RbFe₂TaO₆ (Imm2) by PBE+U -> cell volume per atom 15 Å^3/atom
LuVHg (Fmm2) by DFT-r2SCAN (remark: doubtful: the gap is so narrow that the bands may be inverted) -> average electron effective mass 1.27 m0
Hf₃Nb₅N₈ (Fmm2), (001) plane strained biaxially by +1.5% by DFT-PBEsol (remark: doubtful: the average over energy may be far from the value at the Fermi level itself, and can even change the other way) -> DOS within ~0.4 eV of EF 0.335 states/eV per atom
WSiC₂ (P6₃mc), (0001) plane strained biaxially by -3%, remaining dimensions unchanged by DFT-r2SCAN -> DOS within ~0.2 eV of EF 0.408 states/eV per atom
wurtzite magnesium selenide (P6₃mc) by CHGNet 0.3.0 (machine-learned potential) -> cell volume per atom 27 Å^3/atom
InBAs₂ (P3m1), lattice fixed to that of InBP₂ by DFT (LDA) -> DOS within ~0.2 eV of EF 0.209 states/eV per atom, average band velocity magnitude at EF 4.851 10⁵ m/s
TiPt₄Te₆Se₄ (P3m1), (0001) plane strained biaxially by -1.2% by DFT (LDA) -> theoretical energy band gap 0.0 eV
Al₆Se₅S, 2D slab by rev-vdW-DF2 -> ionization potential (IP) 6.1 eV